{"formula": "TiNiCo2", "sg": "P4/mmm", "case": "at 5 GPa", "xc": "PBEsol+SOC", "net moment [μB/atom]": 0.39}
{"formula": "MnCr2SiSe6", "sg": "R3", "case": "+2% biaxial strain in the (0001) plane", "xc": "HSE", "net moment [μB/atom]": 1.10}
{"formula": "Co3AgAl4", "sg": "P3m1", "case": "on the lattice of Co3CuAl4", "xc": "GGA-PBEsol", "net moment [μB/atom]": 0.41}
{"formula": "Ru2Ir9Co", "sg": "P4/mmm", "xc": "MS1", "remark": "doubtful", "net moment [μB/atom]": 0.14}
{"formula": "rhombohedral CrNiF₆", "sg": "R3̄, no. 148", "xc": "LDA", "net moment [μB/atom]": 0.00}
{"formula": "cubic CrMn₂Pd", "sg": "Fm3̄m, no. 225", "xc": "r²SCAN", "net moment [μB/atom]": 3.10}
{"formula": "monoclinic Rh₃CoCu₆Al₂", "sg": "Cm, no. 8", "xc": "HSE03", "net moment [μB/atom]": 0.23}
{"formula": "cubic MnCo₇", "sg": "Fm3̄m, no. 225", "case": "at 9 GPa", "xc": "OFR2", "net moment [μB/atom]": 1.57}
{"formula": "trigonal Co₃CuAl₂", "sg": "P3m1, no. 156", "xc": "PBEsol+SOC", "net moment [μB/atom]": 0.54}
{"formula": "Rb2MoOCl5", "sg": "I4mm", "case": "+1% biaxial strain in the (110) plane", "xc": "r²SCAN", "net moment [μB/atom]": 0.11}
{"formula": "monoclinic Li₂CrBr₄", "sg": "C2/m, no. 12", "xc": "r²SCAN", "net moment [μB/atom]": 0.00}
{"formula": "C14H24N2NiO15P4", "sg": "C2/c", "case": "-1% biaxial strain in the (001) plane", "xc": "HSE", "net moment [μB/atom]": 0.03}